DFT results

[LDA] LiAlO2 (P41212), Sn substituting for Al, 1 in 8: net spin moment of the cell = 0.926 μB, largest spin moment on one atom = 0.169 μB
[PBE+D3(BJ)] 3R-NbSe2 (R3m): lattice constant a = 3.416 Å, lattice constant c = 18.57 Å, density = 6.658 g/cm³, mean distance to the nearest neighbour = 2.590 Å, mean spacing of the layers = 6.191 Å [measured: a = 3.45, c = 18.88 Å (3R, phase reported at Nb excess x about 0.11); NbSe2 (hexagonal, high-temperature form): density = 6.46 g/cm³]